Computed values

compound; space group; system; theory; remark; result; experiment
hcp Co; P63/mmc; -; DFT (PBEsol); -; net spin moment 1.55 μ_B/atom; saturation moment per atom = 1.7 μB (bulk)
Ti2AlC MAX phase; P63/mmc; -; DFT (PBE); -; "volumetric mass density 3.999 g/cc; mean NN distance 2.305 Å; a-axis length 3.067 Å; lattice parameter c 13.74 Å; average distance from C to its 6 nearest neighbors 2.109 Å"; density = 4.1 g/cm³ (211 MAX phase), a = 3.04 Å (Cr2AlC type)
Co2PdPtNi4; P2/m; 1 + 1 superlattice; DFT (PBEsol); -; net spin moment 0.85 μ_B/atom; -
α-Ti; P63/mmc; -; revPBE; doubtful: the average over energy may be far from the value at the Fermi level itself, and can even change the other way; mean density of states in a window of roughly ±0.4 eV centred on EF 1.179 states/eV per atom; -